Computed values

NiRuPt$_{2}$ (Pmmm) | r2SCAN | mean atoms-in-molecules (AIM) charge on Ni 0.37 e | mean atoms-in-molecules (AIM) charge on Ru 0.38 e | mean atoms-in-molecules (AIM) charge on Pt -0.38 e